crystal  space group  system  theory  result
HfMoBe4  F-43m  -  DFT (r2SCAN)  energy of formation -0.2 eV/atom
rhombohedral intermetallic Ti2TaMo2  R-3m, rhombohedral  (10-11) facet  DFT (r2SCAN)  surface energy 2.8 J/m2